Simulation summary

Zn10Fe3 (space group Fmm2) | phonons alone in PBEsol, with the spins held in order, at 300 K | phonon-limited mean free path of electrons at 300 K 5.8 nm | phonon-limited resistivity at 300 K 48.70 μΩ cm
CoFe4SiB2 (space group I4/mcm) | phonons alone in PBEsol, with the spins held in order, at 300 K | phonon-limited mean free path of electrons at 300 K 2.84 nm | phonon-limited resistivity at 300 K 72.81 μΩ cm
MnMgGe (space group P4/nmm) | phonons alone in PBEsol, with the spins held in order, at 300 K | phonon-limited mean free path of electrons at 300 K 3.4 nm | phonon-limited resistivity at 300 K 88.77 μΩ cm
Mn3WB4 (space group Pm) | phonons alone in PBEsol, with the spins held in order, at 300 K | phonon-limited mean free path of electrons at 300 K 4.1 nm | phonon-limited resistivity at 300 K 31.73 μΩ cm
Ni7Mn3Ge2 (space group I4/mmm) | phonons alone in PBEsol, with the spins held in order, at 300 K | phonon-limited mean free path of electrons at 300 K 8.9 nm | phonon-limited resistivity at 300 K 17.79 μΩ cm
CoFe5 (space group Cmmm) | phonons alone in PBEsol, with the spins held in order, at 300 K | phonon-limited mean free path of electrons at 300 K 13.5 nm | phonon-limited resistivity at 300 K 8.12 μΩ cm